With WC, we obtain for orthorhombic ScYAl2N4 (Cmmm, #65) (at 6 GPa) a calculated Eg (direct) of 0.662 eV.
Calculations on C10H8N2S (P-1) (at 1.5 GPa) with HISS yield a calculated Eg (direct) of 4.517 eV and a harmonic average of the effective mass of holes over crystal directions of 2.462 m0.
Calculations on monoclinic C13H11Br2N2Sb (Cm, #8) (-1% biaxial strain in the (001) plane) with DFT-r2SCAN yield a calculated Eg (direct) of 2.301 eV.
Calculations on Cd3Mg5S4Se4 (P3m1) with DFT-HSE06 yield a calculated Eg (direct) of 2.357 eV.
Calculations on ZrMo2Se8 (P-3m1) with HSE06+D3(BJ) yield a calculated Eg (direct) of 0.698 eV and a harmonic average of the effective mass of holes over crystal directions of 0.463 m0.
With B3LYP, we obtain for monoclinic Mg2PbHg9S6Te6 (Cm, #8) a calculated Eg (direct) of 0.430 eV.
With vdW-DF3-opt1, we obtain for Ca4Mg2As2BiSb (Cm) (+1% uniaxial strain along [001]) a calculated Eg (direct) of 0.964 eV.
Calculations on trigonal InAl5P3Sb3 (P3m1, #156) with HSE03 yield a calculated Eg (direct) of 0.157 eV.
With r2SCAN+D3(BJ), we obtain for orthorhombic C3H5N3O8 (Cmc2_1, #36) (-1.5% biaxial strain in the (001) plane, other dimensions held) a calculated Eg (direct) of 4.093 eV.
With TASK, we obtain for orthorhombic Cd4SSe3 (Pmm2, #25) a calculated Eg (direct) of 2.066 eV.
Calculations on triclinic Na4In4As3P (P1, #1) with DFT-HSE06 yield a calculated Eg (direct) of 0.992 eV.
With TASK, we obtain for orthorhombic Mg2Hg3SeSTe3 (C222_1, #20) (on the lattice of Mg2Cd3SeSTe3) a calculated Eg (direct) of 1.136 eV.
Calculations on monoclinic Ca3Bi3As2PS3 (Cm, #8) with rev-vdW-DF2 yield a calculated Eg (direct) of 1.089 eV.
Calculations on orthorhombic In5As3S3 (Pmm2, #25) with DFT-HSE06 yield a calculated Eg (direct) of 0.862 eV and a median ħω of optical transitions of 4.739 eV.
Calculations on β-Zn2V2O7 (C2/m, #12) with DFT-HSE06 yield a calculated Eg (direct) of 4.175 eV and a harmonic average of the effective mass of holes over crystal directions of 1.895 m0.
Calculations on triclinic C4H8N2O2Se (P-1, #2) (+0.5% biaxial strain in the (010) plane) with HSE06+D3 yield a calculated Eg (direct) of 3.508 eV, a harmonic average of the effective mass of holes over crystal directions of 4.043 m0 and an avg. in-plane stress (+ = tension) of 0.143 GPa.